PBEsol run on Mg₂PbZnTe₄ (Pm, #6) finished: lowest photon energy hν with α ≥ 10 μm⁻¹ = 1.853 eV, reflectance (589 nm) = 38.42 %, index of refraction n for 589 nm light = 4.028, k (589 nm) = 0.941, index of refraction n for 193 nm light = 1.138, k (193 nm) = 2.166
GFN1-xTB (tight binding) run on Ga₃Al₂P₄As (R3m, #160) finished: lowest optical phonon frequency at Γ (imaginary shown as negative) = 45.85 cm^-1
MACE-MPA-0 (machine-learned potential) run on Ti₂RuNiBi₂ (I4̄2d, #122) finished: elastic modulus C44 = 24.94 GPa, VRH Poisson's ratio = 0.375, polycrystalline longitudinal sound velocity = 4.155 km s⁻¹, polycrystalline shear wave velocity = 1.857 km s⁻¹, θ_D from elastic constants = 231.0 K
SevenNet-l3i5 (machine-learned potential) run on BaSr₂Ti₃O₉ (P3̄m1, #164), +2.4% (0001) biaxial strain finished: mean atomic volume = 13.0 Å³/atom